Computed values

We ran r2SCAN with HSE06 band edges on Li on Cu's site in Cu3PS4 (Pmn21) (site 2a at 0 0.15 0) (remark: further charges may be stable) and found that its transition level above valence band (0/-2) is 2.02 eV and its transition level below conduction band (0/-2) is 0.22 eV.

We ran r²SCAN on the (100) surface of Sr3Zn4Ge4 (Immm) (ending in Sr3Zn4Ge4 over Sr3Zn4Ge4) and found that its outer atoms move out from slab middle (Zn) is 0.01 Å.